DFT results

HfTiC2 (C2/m), niobium substituting for titanium, 25% Nb substitution; DFT (PBE); density of states within about 0.4 eV of the Fermi level 0.186 states/eV per atom
Ti4TaNbRu6 (I4mm), neutral Ta-on-Ru antisite (next to 2 Nb and 6 Ti), 24-atom cell; DFT (PBE); density of states within about 0.4 eV of the Fermi level 0.460 states/eV per atom
WMoN2 (P-6m2), (0001) biaxial strain, ε∥ = +1%; DFT (PBE); density of states within about 0.4 eV of the Fermi level 0.581 states/eV per atom
PdAs2 (Pa-3), neutral Pd interstitial, 24-atom cell; r2SCAN meta-GGA; density of states within about 0.4 eV of the Fermi level 0.322 states/eV per atom
Y2AlPbSi2 (P-1); DFT (PBEsol); density of states within about 0.4 eV of the Fermi level 0.435 states/eV per atom
LiZnSb (Pmmn), (100) biaxial strain, ε∥ = +0.5%; DFT (PBE); density of states within about 0.4 eV of the Fermi level 0.102 states/eV per atom
CuSi2P3 (P3m1), neutral vacancy on the phosphorus sublattice (next to 1 Cu and 3 Si), 24-atom simulation cell; DFT (PBE); density of states within about 0.4 eV of the Fermi level 0.301 states/eV per atom
Li3TlTe3 (Pm-3m); DFT (PBE); density of states within about 0.4 eV of the Fermi level 0.397 states/eV per atom
1T-TaS2 (P-3m1); vdW-DF-cx; density of states within about 0.4 eV of the Fermi level 0.445 states/eV per atom
ZrN (P6_3/mmc), carbon substituting for nitrogen, 25% C substitution; r2SCAN meta-GGA; density of states within about 0.4 eV of the Fermi level 0.261 states/eV per atom
ZrTi3Si8 (Amm2), neutral titanium-on-silicon antisite defect (next to 4 Si, 2 Ti and 2 Zr), 36-atom simulation cell; r2SCAN meta-GGA; density of states within about 0.4 eV of the Fermi level 0.352 states/eV per atom
TiTaMo2Si8 (C222); AM05; density of states within about 0.4 eV of the Fermi level 0.376 states/eV per atom
Li8SbAsV2O12 (C2); DFT (PBE) (remark: not the ground state; doubtful); density of states within about 0.4 eV of the Fermi level 0.259 states/eV per atom; spin polarisation near the Fermi level 91.85 %; energy of mixing from Li4SbVO6 and Li4AsVO6 in the C2 structure 9.427 meV/atom
ZrTiH4 (C2/m), W substituting for Zr, 1 in 4; DFT (PBEsol); density of states within about 0.4 eV of the Fermi level 0.433 states/eV per atom
La2CoIn8 (P4/mmm), lead substituting for indium (site 3 of 3), 12.5% Pb substitution; DFT-LDA; density of states within about 0.4 eV of the Fermi level 0.509 states/eV per atom
Nb2MoN3 (P-6m2), sulfur substituting for nitrogen (next to 3 Mo and 3 Nb), on 1 of 12 sublattice sites; WC; density of states within about 0.4 eV of the Fermi level 0.340 states/eV per atom
Si2CGe (Pmm2); GFN1-xTB (tight binding); density of states within about 0.4 eV of the Fermi level 0.154 states/eV per atom
Ba2SnNbO6 (P4/mmm); r2SCAN meta-GGA (remark: doubtful); density of states within about 0.4 eV of the Fermi level 0.154 states/eV per atom
Li2Sn5 (P4/mbm), Bi substituting for Sn (site 2 of 2), 10% Bi; r2SCAN meta-GGA (remark: doubtful); density of states within about 0.4 eV of the Fermi level 0.294 states/eV per atom
Si2GeSn (R3m); DFT (PBEsol); density of states within about 0.4 eV of the Fermi level 0.085 states/eV per atom
CoNiCu2Al6 (P3m1), gold substituting for copper (next to 8 Al and 3 Co), on 1 of 6 sublattice sites; r2SCAN+SOC; density of states within about 0.4 eV of the Fermi level 0.221 states/eV per atom
NbWSe4 (P-6m2), neutral niobium-on-tungsten antisite defect, 24-atom simulation cell; PBE+D3(BJ) (remark: doubtful); density of states within about 0.4 eV of the Fermi level 0.524 states/eV per atom
ZrTi3N4 (C2/m), lead substituting for titanium (site 1 of 2), 8.33% Pb substitution; r2SCAN meta-GGA; density of states within about 0.4 eV of the Fermi level 0.367 states/eV per atom
rock-salt HfN (Fm-3m); DFT (PBE); density of states within about 0.4 eV of the Fermi level 0.316 states/eV per atom